AcRh2Si2 (P2_1/c) was studied in DFT-r2SCAN, where its modulus of elasticity in shear equals 42 GPa and its E equals 113 GPa.